DFT results

rhombohedral LiO8 [R-3m, No. 166]; r2SCAN+rVV10; frequency-pressure slope of the highest phonon mode: -0.2 cm-1/GPa; mode gamma of the highest-energy phonon: 0.00; γ_min for phonon modes with ω ≥ 50 cm-1: -0.01; B0: 23 GPa